Calculated properties

scandium bismuthide (P6$_{3}$/mmc, no. 194)
functional: DFT-r2SCAN
resistivity ρ at 300 K: 24.0 micro-ohm cm

Mo$_{2}$Ti$_{3}$ScC$_{6}$ (R$\bar{3}$m, no. 166)
functional: DFT-r2SCAN
resistivity ρ at 300 K: 108.9 micro-ohm cm

AlDyB$_{4}$ (Pbam, no. 55)
functional: DFT-r2SCAN
resistivity ρ at 300 K: 12.0 micro-ohm cm

Tm2RuIr3 (P63/mmc)
functional: DFT-r2SCAN
resistivity ρ at 300 K: 43.6 micro-ohm cm

SmNiGe3 (Cmmm)
functional: DFT-r2SCAN
resistivity ρ at 300 K: 29.5 micro-ohm cm

Cu$_{2}$MgGe (Cmcm, no. 63)
functional: DFT-r2SCAN
resistivity ρ at 300 K: 10.8 micro-ohm cm

Al$_{2}$Zn$_{2}$La (I4/mmm, no. 139)
functional: DFT-PBEsol
resistivity ρ at 300 K: 13.9 micro-ohm cm

Al$_{7}$ZnSc$_{3}$Ge (P$\bar{1}$, no. 2)
functional: DFT-r2SCAN
resistivity ρ at 300 K: 11.4 micro-ohm cm